Within scalar-relativistic PBE0, the isolated neutral Nb–Cs diatomic system (lowest-energy electronic solution found, vs. two non-interacting atoms) (remark: not checked against measurements) is found to have an interatomic potential energy U(r) at r = 2.4 Å of 0.302 eV, an interatomic potential energy U(r) at r = 2.6 Å of -0.402 eV and an interatomic potential energy U(r) at r = 2.8 Å of -0.686 eV.
the isolated neutral N–Ga diatomic system (lowest-energy electronic solution found, vs. two non-interacting atoms) was studied in scalar-relativistic MP2 (remark: not checked against measurements), where its interatomic potential energy U(r) at r = 0.9 Å equals 49.01 eV, its interatomic potential energy U(r) at r = 1 Å equals 29.01 eV, its interatomic potential energy U(r) at r = 1.1 Å equals 16.26 eV, its interatomic potential energy U(r) at r = 1.2 Å equals 8.274 eV, its interatomic potential energy U(r) at r = 1.3 Å equals 3.488 eV and its interatomic potential energy U(r) at r = 1.4 Å equals 1.882 eV.
Within scalar-relativistic CCSD(T), the isolated neutral O–P diatomic system (lowest-energy electronic solution found, vs. two non-interacting atoms) (remark: not checked against measurements) is found to have an interatomic potential energy U(r) at r = 0.35 Å of 827.4 eV, an interatomic potential energy U(r) at r = 0.4 Å of 585.6 eV, an interatomic potential energy U(r) at r = 0.45 Å of 427.8 eV, an interatomic potential energy U(r) at r = 0.5 Å of 322.1 eV, an interatomic potential energy U(r) at r = 0.6 Å of 197.2 eV and an interatomic potential energy U(r) at r = 0.7 Å of 123.2 eV.
the isolated neutral H–B diatomic system (lowest-energy electronic solution found, vs. two non-interacting atoms) was studied in scalar-relativistic LDA (remark: not checked against measurements), where its interatomic potential energy U(r) at r = 0.05 Å equals 1126.9 eV, its interatomic potential energy U(r) at r = 0.07 Å equals 734.3 eV, its interatomic potential energy U(r) at r = 0.1 Å equals 453.3 eV, its interatomic potential energy U(r) at r = 0.125 Å equals 330.2 eV, its interatomic potential energy U(r) at r = 0.15 Å equals 252.7 eV and its interatomic potential energy U(r) at r = 0.2 Å equals 162.3 eV.
the isolated neutral P–Re diatomic system (lowest-energy electronic solution found, vs. two non-interacting atoms) was studied in scalar-relativistic PBE0 (remark: not checked against measurements), where its interatomic potential energy U(r) at r = 0.25 Å equals 10420.9 eV, its interatomic potential energy U(r) at r = 0.3 Å equals 6641.9 eV, its interatomic potential energy U(r) at r = 0.35 Å equals 4448.2 eV, its interatomic potential energy U(r) at r = 0.4 Å equals 3089.6 eV, its interatomic potential energy U(r) at r = 0.45 Å equals 2187.7 eV and its interatomic potential energy U(r) at r = 0.5 Å equals 1573.0 eV.
the isolated neutral I–Lu diatomic system (lowest-energy electronic solution found, vs. two non-interacting atoms) was studied in scalar-relativistic MP2 (remark: not checked against measurements), where its interatomic potential energy U(r) at r = 2 Å equals 2.295 eV, its interatomic potential energy U(r) at r = 2.2 Å equals -1.764 eV and its interatomic potential energy U(r) at r = 2.4 Å equals -3.636 eV.
Within scalar-relativistic LDA, the isolated neutral Co–In diatomic system (lowest-energy electronic solution found, vs. two non-interacting atoms) (remark: not checked against measurements) is found to have an interatomic potential energy U(r) at r = 0.3 Å of 8330.7 eV, an interatomic potential energy U(r) at r = 0.35 Å of 5608.9 eV, an interatomic potential energy U(r) at r = 0.4 Å of 3901.9 eV, an interatomic potential energy U(r) at r = 0.45 Å of 2812.7 eV, an interatomic potential energy U(r) at r = 0.5 Å of 2041.6 eV and an interatomic potential energy U(r) at r = 0.6 Å of 1072.9 eV.
the isolated neutral Be–Xe diatomic system (lowest-energy electronic solution found, vs. two non-interacting atoms) was studied in scalar-relativistic PBE0 (remark: not checked against measurements), where its interatomic potential energy U(r) at r = 0.4 Å equals 895.1 eV, its interatomic potential energy U(r) at r = 0.45 Å equals 671.3 eV, its interatomic potential energy U(r) at r = 0.5 Å equals 511.9 eV, its interatomic potential energy U(r) at r = 0.6 Å equals 306.7 eV, its interatomic potential energy U(r) at r = 0.7 Å equals 190.9 eV and its interatomic potential energy U(r) at r = 0.8 Å equals 124.8 eV.
the isolated neutral Zn–Hg diatomic system (lowest-energy electronic solution found, vs. two non-interacting atoms) was studied in scalar-relativistic ωB97M-V (remark: not checked against measurements), where its interatomic potential energy U(r) at r = 1.4 Å equals 35.23 eV, its interatomic potential energy U(r) at r = 1.5 Å equals 23.13 eV, its interatomic potential energy U(r) at r = 1.6 Å equals 15.27 eV, its interatomic potential energy U(r) at r = 1.8 Å equals 6.746 eV, its interatomic potential energy U(r) at r = 2 Å equals 3.027 eV and its interatomic potential energy U(r) at r = 2.2 Å equals 1.374 eV.
Within scalar-relativistic PBE0, the isolated neutral F–Kr diatomic system (lowest-energy electronic solution found, vs. two non-interacting atoms) (remark: not checked against measurements) is found to have an interatomic potential energy U(r) at r = 0.45 Å of 911.8 eV, an interatomic potential energy U(r) at r = 0.5 Å of 678.3 eV, an interatomic potential energy U(r) at r = 0.6 Å of 396.6 eV, an interatomic potential energy U(r) at r = 0.7 Å of 235.2 eV, an interatomic potential energy U(r) at r = 0.8 Å of 138.0 eV and an interatomic potential energy U(r) at r = 0.9 Å of 81.39 eV.
an isolated pair of neutral Rh and Os atoms (lowest electronic state found, relative to the separate atoms) was studied in scalar-relativistic MP2 (remark: not checked against measurements; lacks spin-orbit coupling, which matters here), where its interatomic potential energy U(r) at r = 1.1 Å equals 143.4 eV, its interatomic potential energy U(r) at r = 1.2 Å equals 85.05 eV, its interatomic potential energy U(r) at r = 1.3 Å equals 49.19 eV and its interatomic potential energy U(r) at r = 1.4 Å equals 27.15 eV.
an isolated pair of neutral H and V atoms (lowest electronic state found, relative to the separate atoms) was studied in scalar-relativistic CCSD(T) (remark: not checked against measurements), where its interatomic potential energy U(r) at r = 0.05 Å equals 4681.0 eV, its interatomic potential energy U(r) at r = 0.07 Å equals 2981.1 eV, its interatomic potential energy U(r) at r = 0.1 Å equals 1775.7 eV, its interatomic potential energy U(r) at r = 0.125 Å equals 1258.2 eV, its interatomic potential energy U(r) at r = 0.15 Å equals 939.8 eV and its interatomic potential energy U(r) at r = 0.2 Å equals 578.1 eV.